Simulation summary

Nb3TiGe2Sn2 in P3m1, No. 156 by PET-OMAD-S (machine-learned potential) (remark: without LO-TO splitting) -> ω_max(Γ) 303 cm-1
Ta3WSe8 in R-3m by HSE06 (remark: doubtful: it includes the strain energy of another functional's geometry) -> formation energy from the elements -0.73 eV/atom
Nb2Fe3Ni in R-3m, No. 166, parallel spins by r2SCAN -> electronic density of states near the Fermi level (within about 0.2 eV) 1.047 states/eV per atom, spin polarization around the Fermi energy -7.80 %, maximum site-projected spin moment 1.983 μB
Mn6Bi2P in P-62m, No. 189 by PBEsol (remark: doubtful: it relaxed to a cell whose proportions differ from the given one's by over 8%) -> net spin moment 1.73 μB per atom
Xe in Im-3m, No. 229 by LDA+SOC -> harmonic mean of the directional hole effective masses 1.762 m₀
PdCu2Ag in P4/mmm, No. 123 by LDA -> formation energy from the elements -0.04 eV/atom
B4NPSb2 in R3m, No. 160 by revTPSS (remark: doubtful: it includes the strain energy of another functional's geometry) -> formation energy from the elements 0.49 eV/atom
CsCl-type CoSi in Pm-3m, No. 221, under uniaxial strain of +0.8% in the [001] direction by PBEsol -> net spin moment 0.24 μB per atom
Mn3Ag2 in I4/mmm, No. 139 by HSE06 -> electronic density of states near the Fermi level (within about 0.2 eV) 0.417 states/eV per atom, spin polarization around the Fermi energy -36.99 %, maximum site-projected spin moment 4.442 μB
PdSiSe in Pca21, No. 29, using the PdSiS cell parameters by PET-MAD-S 1.6 (machine-learned potential) -> compression modulus 167 GPa
Ag3Sn in P63/mmc, No. 194, ε_biax = +1.6% in the (10-10) plane, all other strains zero by r2SCAN -> strain energy per atom 5.509 meV per atom, mean in-plane stress σ∥ (positive = tensile) 2.807 GPa
Hf4SiC5 in R3m, No. 160 by rev-vdW-DF2 -> formation energy from the elements 0.20 eV/atom
VSe2 in R3m, No. 160, at a pressure of 0.5 GPa by HSE06+D3(BJ) -> theoretical VBM–CBM gap 0.58 eV
In2GaAlAs4 in I-42m by MACE-MPA-0 (machine-learned potential) -> formation energy from the elements -0.31 eV/atom
A15 Mo3Ge in Pm-3n, No. 223, at a pressure of 6 GPa by LDA -> atomic volume 14.3 Å^3/atom
Fe2Pd3Pt3 in Fmmm, No. 69 by r2SCAN -> electronic density of states near the Fermi level (within about 0.4 eV) 0.792 states/eV per atom, maximum site-projected spin moment 3.631 μB